{"formula": "Mn₆AlGaC₂", "sg": "No. 225", "xc": "PBE", "magnetic moment [μ_B/atom]": 0.78}
{"formula": "Fe2N", "sg": "Pbcn", "case": "(001) surface, 9.5 Å film", "xc": "PBEsol", "magnetic moment [μ_B/atom]": 1.17}